We ran LAK on r2SCAN geometries on an O atom (bonded to 1 In, 1 Ga and 2 Zn; 2.77 Å from the defect) at an O vacancy holding two H (charge 0; as two H on metals; the missing O was bonded to 2 In and 1 Ga; nearest metals Ga at 1.8 Å, In at 2.3 Å, In at 2.4 Å, Ga at 3.2 Å and Ga at 3.4 Å) in low-density amorphous InGaZnO4 (5.24 g/cm³) (remark: such values missed their lab check; a learned potential made the glass) and found that its ¹⁷O C_Q is 4.51 MHz.